{"formula": "LaAuIn5", "sg": "P4/mmm", "case": "Al substituting for In (12-fold site), 1 in 20", "xc": "r2SCAN meta-GGA", "lattice constant a [Å]": 4.829, "lattice constant c [Å]": 7.619, "mean distance from the doped site to its 12 nearest neighbours [Å]": 3.298, "change in volume per atom [%]": -0.990}
{"formula": "scheelite-type SrMoO₄", "case": "H(O), 2.5% H-doped", "xc": "HSE06 hybrid DFT", "lattice constant a [Å]": 5.424, "lattice constant c [Å]": 12.05, "mean distance from the doped site to its nearest neighbour [Å]": 1.743, "change in volume per atom [%]": 0.022}
{"formula": "GaSiP", "sg": "Cm", "xc": "HSE06 hybrid DFT", "lattice constant a [Å]": 6.665, "lattice constant b [Å]": 3.848, "lattice constant c [Å]": 9.754, "density [g/cm³]": 3.512, "mean distance to the nearest neighbour [Å]": 2.328, "mean distance from Ga to its 4 nearest neighbours [Å]": 2.377}
{"formula": "Co₅Pd", "sg": "No. 164", "case": "Ag(Pd), 25% Ag-doped", "xc": "r2SCAN meta-GGA", "lattice constant a [Å]": 2.553, "lattice constant c [Å]": 24.72, "mean distance from the doped site to its 12 nearest neighbours [Å]": 2.711, "change in volume per atom [%]": 0.714}
{"formula": "Fe2CoPt3", "sg": "P4/mmm", "xc": "DFT (PBEsol)", "lattice constant a [Å]": 2.672, "lattice constant c [Å]": 22.25}
{"formula": "BaMo₆Te₈", "sg": "No. 148", "xc": "r2SCAN meta-GGA", "lattice constant a [Å]": 10.30, "lattice constant c [Å]": 13.18}
{"formula": "Ta₂NbWS₈", "sg": "No. 156", "xc": "rVV10", "lattice constant a [Å]": 3.327, "lattice constant c [Å]": 24.69}
{"formula": "CaYPt₄Sn₂", "sg": "No. 187", "case": "Au(Pt) (next to 3 Ca, 4 Pt, 3 Sn and 1 Y), 1 out of 16", "xc": "r2SCAN meta-GGA", "lattice constant a [Å]": 4.538, "lattice constant c [Å]": 9.155, "mean distance from the doped site to its 11 nearest neighbours [Å]": 3.006, "change in volume per atom [%]": 0.582}